anti-Ruddlesden-Popper Sr$_4$Sb$_2$O (I4/mmm) | HSE06@PBE | theoretical band gap E$_g$ 1.7 eV
pyrite-type CdS$_2$, +3% [111] uniaxial strain, lateral dimensions fixed | HSE06@PBE | theoretical band gap E$_g$ 2.0 eV
Cr$_7$WN$_8$ (P3m1), same cell size and shape as WMo$_7$N$_8$ | PBEsol (remark: doubtful) | theoretical band gap E$_g$ 0.0 eV
ZnSnCTe (I212121), -2% biaxial strain in the (001) plane | PBE | theoretical band gap E$_g$ 0.0 eV
Al$_2$Ga$_3$PAs$_4$ (R3m), +2% strain applied along the [0001] axis | HSE06 | theoretical band gap E$_g$ 1.6 eV
WMoN2 (Pmm2), +1.5% uniaxial strain along [010] | PBEsol | theoretical band gap E$_g$ 0.0 eV
K2Hg3Ge2S8 (C2), -3% uniaxial strain along [100] | HSE06@PBE | theoretical band gap E$_g$ 2.5 eV; vs lab value: unstrained K2Hg3Ge2S8 (monoclinic, C2): band gap 2.7 eV
NbCu$_2$KSe$_4$ (Ama2), P = 1 GPa | PW91 | theoretical band gap E$_g$ 1.4 eV
Zr2TiMoN4 (I-4m2), -2% biaxial strain in the (001) plane | PBEsol | theoretical band gap E$_g$ 0.0 eV
beta-quartz GeO2 (P6222) | PBE | theoretical band gap E$_g$ 3.3 eV; vs lab value: GeO2 (rutile, P42/mnm): band gap 4.68 eV
Al$_8$Cu$_3$Pt$_2$Co$_3$ (Pmm2), (001) biaxial strain, ε = +1.2% | r2SCAN | theoretical band gap E$_g$ 0.0 eV
Zr$_2$LaKO$_6$ (P4/mmm) | HSE06@PBE | theoretical band gap E$_g$ 4.9 eV
Zr$_2$TiHfS$_8$ (C222), (100) biaxial strain, ε = +3% | PBE | theoretical band gap E$_g$ 0.3 eV
GeBi$_2$Te$_4$, 2D form | HSE06 (remark: doubtful: the step to a band edge, which was taken from another method's bands, may not hold here) | theoretical band gap E$_g$ 0.6 eV
GeBi2S2Te2 (R3m), at 1 GPa | rVV10 (remark: doubtful) | theoretical band gap E$_g$ 0.2 eV
Hf$_2$ScKO$_6$ (Amm2), P = 2.5 GPa | PBE | theoretical band gap E$_g$ 3.4 eV
Li$_3$PS$_2$Se$_2$ (Fmm2) | PBE0@PBE (remark: doubtful: the cell's symmetry or starting geometry may have kept it from a lower structure) | theoretical band gap E$_g$ 3.5 eV
PbMgSeTe (P3m1) | r2SCAN | theoretical band gap E$_g$ 1.2 eV
ZnMgO$_2$ (P3m1), +1.5% biaxial strain in (11-20), no Poisson relaxation | PBEsol+D3 | theoretical band gap E$_g$ 1.8 eV; vs lab value: Mg0.5Zn0.5O (alloy): band gap 4.5 eV (film)
SnPb$_4$S$_4$Se (R3m) | PBE | theoretical band gap E$_g$ 0.3 eV
HgK$_2$O$_2$ (I4/mmm), (110) biaxial strain, ε = -1% | PBE | theoretical band gap E$_g$ 2.2 eV
ScBN$_2$ (P4/mmm) | MS2 | theoretical band gap E$_g$ 0.0 eV
SnNbS$_4$ (P2/m), same cell size and shape as VSnS$_4$ | PBE | theoretical band gap E$_g$ 0.0 eV
Hf2SSe2Te (P3m1), at 1.5 GPa | optB86b-vdW | theoretical band gap E$_g$ 0.0 eV
phosphorus triiodide (PI$_3$) (R-3) | HSE06@PBE | theoretical band gap E$_g$ 2.6 eV
AlGa$_2$ScO$_6$ (R3), same cell size and shape as ScIn$_2$AlO$_6$ | HSE03 | theoretical band gap E$_g$ 4.1 eV
GeTiO$_3$ (Pm-3m) | GW (G0W0 from PBE) | theoretical band gap E$_g$ 3.1 eV
CrTa$_5$C$_6$ (Cmmm) | WC | theoretical band gap E$_g$ 0.0 eV
InKTe$_2$ (I4/mcm), (110) biaxial strain, ε = +4.5% | HSE06@PBE | theoretical band gap E$_g$ 1.7 eV
Li$_5$NCl$_2$ (R-3m) | HSEsol | theoretical band gap E$_g$ 3.0 eV
dicobalt carbide (Co$_2$C) (Pnnm), [001]–[010] shear strain: +1.5% | PBEsol | theoretical band gap E$_g$ 0.0 eV
Zr$_2$CN (P4/mmm), [110]–[001] shear strain: +1.2% | r2SCAN | theoretical band gap E$_g$ 0.0 eV